When orthorhombic La₄RhCu₃ in Pmm2, orthorhombic is calculated with r2SCAN, the elastic constant (C44) is 19.2 GPa, the elastic constant (C55) is 7.4 GPa and the elastic constant (C66) is 8.4 GPa.

We ran r2SCAN on In2CrS4 in Imma and found that its elastic constant (C11) is 113 GPa, its elastic constant (C12) is 39.6 GPa, its elastic constant (C13) is 59.0 GPa, its elastic constant (C22) is 125 GPa, its elastic constant (C23) is 70.4 GPa and its elastic constant (C33) is 87.7 GPa.

When monoclinic Ca₃NiGe₃ in C2/m, monoclinic is calculated with r2SCAN, the elastic constant (C11) is 98.1 GPa, the elastic constant (C12) is 32.8 GPa, the elastic constant (C13) is 30.5 GPa, the elastic constant (C22) is 126 GPa, the elastic constant (C23) is 37.7 GPa and the elastic constant (C33) is 120 GPa.

We ran r2SCAN+U on monoclinic GaVO₂ in C2/m, monoclinic and found that its elastic constant (C46) is -14.4 GPa.

We ran r2SCAN on tetragonal La₂RhIrGa in P4/nmm, tetragonal and found that its elastic constant (C11) is 121 GPa, its elastic constant (C12) is 69.6 GPa, its elastic constant (C13) is 53.7 GPa, its elastic constant (C33) is 121 GPa, its elastic constant (C44) is 27.0 GPa and its elastic constant (C66) is 51.4 GPa.

We ran r2SCAN+rVV10 on triclinic RbSbS₂ in P1̄, triclinic and found that its elastic constant (C24) is 0.1 GPa, its elastic constant (C25) is -0.8 GPa, its elastic constant (C26) is -0.2 GPa, its elastic constant (C34) is -0.2 GPa, its elastic constant (C35) is -7.7 GPa and its elastic constant (C36) is -0.4 GPa.

We ran r2SCAN+rVV10 on monoclinic Ge₃AsP₂ in C2/m, monoclinic and found that its elastic constant (C44) is 26.2 GPa, its elastic constant (C55) is 25.2 GPa, its elastic constant (C66) is 36.8 GPa, its elastic constant (C15) is 18.5 GPa, its elastic constant (C25) is 9.9 GPa and its elastic constant (C35) is 22.2 GPa.

When orthorhombic BaAuF in Cmcm, orthorhombic is calculated with r2SCAN+rVV10 (remark: elastically unstable), the elastic constant (C44) is 31.1 GPa, the elastic constant (C55) is 19.3 GPa and the elastic constant (C66) is -39.5 GPa.